First-principles data

Compound & Symmetry & Method & Remark & Hole mass (harmonic mean over directions) [m_e] \\
\hline
orthorhombic Ga3AlBAs5 & Imm2 & r²SCAN+D3(BJ) & - & 0.174 \\
tetragonal ordered MgS0.8Se0.2 & I4/mmm & r2SCAN & - & 0.509 \\
Cs2ThBr6 & Fm-3m & PBEsol & doubtful & 1.484 \\
Li2TaO3 & C2/m & r2SCAN & - & 1.659 \\